Simulation summary

r2SCAN meta-GGA run on Zr2TiN2 (C2/m), (201) surface finished: WF = 2.79 eV
r2SCAN+U run on VSbO4 (I41md) finished: altermagnetic (AM) stabilisation energy ΔE = min(E_non-AM) − min(EAM) = -27.5 meV per magnetic atom
derived from the RPA on formation and cohesion (on r2SCAN's orbitals) run on D024 ZrPt₃ finished: RPA heat of formation per unit mass = 0.634 kJ/g
HSE06 hybrid DFT run on Be₁₅SiB₂C₆ (P-4m2) finished: calculated Eg = 1.10 eV
r2SCAN+rVV10 run on Cd(OH)Cl (P3m1) finished: bulk modulus B0 = 46 GPa
r2SCAN+rVV10 run on PtAlCrSe₄ (Imma) finished: mean atomic volume = 21.5 Å³/atom
HSE06 with spin-orbit coupling run on BiPaS4 (Pmc21) finished: difference between the direct and fundamental band gaps (HSE06+SOC) = 0.27 eV, decrease in the HSE06 bandgap on including SOC = 0.09 eV
DFT (PBEsol) run on Ti₃VMn₂C (Fd-3m) finished: G-modulus = 80 GPa, elastic modulus (E) = 212 GPa
DD-r2SCANH with spin-orbit coupling run on Mg₂NbN₃ (Cmcm) finished: DD-r2SCANH minimum direct gap minus fundamental gap = 0.14 eV
r2SCAN+U run on CoHf₂O₅ (Cmcm) finished: crystal density = 7.71 g/cm3, energy above the convex hull of competing phases = 50 meV/atom
r2SCAN meta-GGA run on Ba₂MoSnAs₄ (P-1) finished: mean atomic volume = 29.5 Å³/atom
r2SCAN+U run on Fe₂GeO₅ (P-1) finished: G-modulus = 75 GPa, elastic modulus (E) = 191 GPa